{"formula": "ScAl3", "sg": "Pm-3m", "case": "free-standing (100) nanofilm (thickness 0.61 nm), 3 atomic planes, Al termination on each side, ordered F adsorption on the top surface at 6 atoms nm⁻²", "xc": "PBEsol on rescaled r²SCAN geometries", "density of states at the Fermi energy per conductor atom [states/(eV atom)]": 0.483}
{"formula": "Y5Si3H", "sg": "P6_3/mcm", "case": "after r2SCAN structural relaxation", "xc": "HSE06 + Boltzmann transport with a constant relaxation time", "remark": "the same calculation in r2SCAN missed its lab check on Hall coefficients for a constant mean free path; a lower, magnetic state may exist; the mean Hall coefficient's sign depends on the scattering that is assumed; so anisotropic that a polycrystal's value can lie far from the mean", "normal Hall coefficient at 295 K (low field along a, negative for n-type conduction) [×10⁻¹⁰ m³/C]": -16.8, "low-field ordinary Hall coeff. (295 K, B ∥ c, n-type negative) [×10⁻¹⁰ m³/C]": 16.9, "ordinary ⟨RH⟩ (295 K, B → 0, orientation average) [×10⁻¹⁰ m³/C]": -5.53}
{"formula": "otherwise clean Ge(001)-2×1", "case": "reaction H* + H* → H2(g) (recombinative desorption) at neighbouring atoms of two dimers in one row (Ge-H and Sn-H), 2.56 nm² cell", "xc": "transition-state theory on RPBE//r²SCAN+rVV10", "remark": "r2SCAN+rVV10 missed its lab check on barriers", "log10(k/s⁻¹) at 300 °C": 4.5, "log10(k/s⁻¹) at 400 °C": 5.8, "log10(k/s⁻¹) at 500 °C": 6.8}
{"formula": "α-cristobalite SiO2(101) surface with 4.9 single silanol groups per nm²", "case": "band of the O-H stretch of hydrogen-bonded OH bonded to Si (the higher in wavenumber of 2 such; one mode per cell) at the reacting site after the step O-H* + Hf(MeCp)2Me(OMe) → O-Hf(MeCp)2(OMe)* + CH4, supercell cross-section 1.6 nm²", "xc": "PBEsol", "remark": "such values missed their lab check in r2SCAN+rVV10; the product may have lower forms", "wave number (harmonic) [cm^-1]": 3230}
{"formula": "Si–H bond oxidation in SiH2F-H by aqueous H2O2", "case": "extra explicit H2O: 3, etchant: 1 mol/L, reaction type: multistep oxidation", "xc": "PBE0-D3(BJ)/SMD//B3LYP-D4", "remark": "this method missed its lab check; no saddle was found, so a constrained structure stands in for it; in ωB97M-V/SMD it lies below a neighboring minimum, so is no barrier from that side", "G_rel of the 1st TS (forming Si–O bond, 25 °C, zero at separated reactants) [kJ/mol]": 23.6}
{"formula": "Σ51 (117)[1-10] symmetric tilt grain boundary in bcc Mo", "xc": "r²SCAN", "radius of the largest interstitial hole, to the nearest nucleus [angstrom]": 2.24}
{"formula": "the gas-phase reaction Sc(OEt)3 → Sc(OEt)2 + OEt", "xc": "a collision-limit estimate on PBE0-D3(BJ)", "remark": "not checked against measurements", "log10(k∞,max/s⁻¹) at 200 °C": -31.0, "log10(k∞,max/s⁻¹) at 300 °C": -22.3, "log10(k∞,max/s⁻¹) at 400 °C": -16.2}
{"formula": "Ti dopant at a twin boundary on the (21-31) plane of hcp ruthenium", "case": "sitting substitutionally on Ru positions, solute excess counted as 1.07 solute atoms per nm²", "xc": "r²SCAN + Landauer transport", "remark": "this method missed its lab check on pure metals' clean boundaries; may not be converged", "solute-induced increase in specific grain boundary resistance [fΩ m²]": 0.029, "specific resistance [fΩ m²]": 0.796, "R̄ [%]": 54.7, "area-normalised Landauer conductance, G/A [×10¹⁵ S/m²]": 0.6872}
{"formula": "SnO2 (P42/mnm) with Sb on 6.25% of the Sn sites (1.7×10²¹ cm⁻³)", "case": "periodic array of neutral dopants, at the undoped r2SCAN lattice, no spin-orbit coupling", "xc": "HSE06 on r²SCAN geometries", "remark": "not checked against measurements", "Fermi velocity relative to that of the undoped band, corrected for supercell zone folding": 1.03, "retained spectral weight (unfolded band, Fermi surface) [%]": 91, "Sb-projected weight of the band at EF [%]": 11, "projected weight of the undoped band on the atom to be replaced, at the Fermi surface [%]": 3.3}
{"formula": "gas-phase reaction MoF6 + Si(NH2)4 → Mo(NH2)F5 + SiF(NH2)3", "case": "second reactant: a molecular model of an amino group; surface modeled: silicon nitride", "xc": "ωB97X-D3(BJ)", "r(Mo–N) for the bond formed in the first product [angstrom]": 1.91, "Mayer bond order of the new Mo-N bond in the first product": 1.37, "first product's Hirshfeld charge on molybdenum [e]": 1.07, "newly formed Si–F bond distance in product 2 [angstrom]": 1.61, "Mayer bond order (MBO) of the newly formed Si–F bond in the second product": 1.09, "q_Hirshfeld(Si) in product 2 [e]": 0.50}
{"formula": "amorphous Ga-Zn oxide (Ga:Zn = 5:1)", "case": "Zn atom (bonded to 4 O; 3.64 Å from the defect) at an O vacancy holding one H (charge -1; as H on metal; the missing O was bonded to 3 Ga; nearest metals Ga at 1.3 Å, Ga at 2.0 Å, Ga at 2.4 Å, Ga at 3.0 Å and Ga at 3.5 Å)", "xc": "r²SCAN", "remark": "such values missed their lab check; a learned potential made the glass; metals trap two of the electrons, and in HSE06 such forms are almost never as stable as charge +1", "zinc-67 quadrupolar coupling C_Q [MHz]": 38.2, "asymmetry parameter η of the electric field gradient tensor": 0.58}
{"formula": "Al0.67Sc0.33N (wurtzite), B content 2.08% of cation sites", "case": "zero stress, single Al31Sc16BN48 SQS, monodomain state", "xc": "HSE06", "remark": "not checked against measurements", "piezoelectric constant e33 [C m⁻²]": 2.70, "piezoelectric constant e31 [C m⁻²]": -0.75, "piezoelectric constant e15 [C m⁻²]": -0.23, "effective piezoelectric stress coefficient e31,f of a clamped film [C m⁻²]": -2.51}
{"formula": "bond scission in a free SiH3(NSi2H6) molecule to form SiH3 and NSi2H6", "xc": "B2GP-PLYP-D3(BJ)//ωB97X-D3(BJ)", "remark": "not checked against measurements", "D_0 [eV]": 4.70}
{"formula": "H-covered Si(001)-(2×1) whose reaction site has one Sn atom directly underneath", "case": "reaction H* + H* → H2(g) (recombinative desorption) at the two atoms of one dimer (Si-H and Si-H), periodic surface cell, 2.36 nm²", "xc": "rev-vdW-DF2//r²SCAN+rVV10", "remark": "r2SCAN+rVV10 missed its lab check on barriers", "activation energy [eV]": 2.44, "backward barrier from the adsorbed products [eV]": 0.62}
{"formula": "gaseous SOF3", "case": "name: trifluorooxosulfur", "xc": "ωB97M-V//ωB97X-D3(BJ)", "remark": "not checked against measurements", "ionization energy without geometry relaxation [eV]": 11.61, "adiabatic IE [eV]": 8.68, "vertical electron affinity [eV]": 2.73, "anion VDE [eV]": 5.34}
{"formula": "single Cu adatom at a B-type step on Cu(111) with Co in every other edge site", "xc": "RPBE", "remark": "the added element's arrangement is assumed", "energy change for attachment to the step from the lower terrace, relative to the terrace site [eV]": -0.579}